With DFT-LDA, we obtain for Se substituting for N (site 2 of 3) in SrZnC2N4 [P21/m] (1 in 16) (remark: doubtful: it includes the strain energy of another functional's geometry) a substitution energy of 3.11 eV.
Calculations on a neutral Se-site vacancy (V_Se) (site 2 of 2) in monoclinic CsAg3Se2 [C2/m, no. 12] (36-atom cell, from the pure elements) with r2SCAN+D3(BJ)+SOC (remark: doubtful: it includes the strain energy of another functional's geometry) yield a defect formation enthalpy ΔH_f of 1.96 eV.